According to DFT-r2SCAN, Sm2SiO4Te in Pbcm has a root-mean-square displacement of Sm along one axis at 0 K of 0.033 Å, a root-mean-square displacement of Si along one axis at 0 K of 0.040 Å, a root-mean-square displacement of O along one axis at 0 K of 0.055 Å and a root-mean-square displacement of Te along one axis at 0 K of 0.037 Å.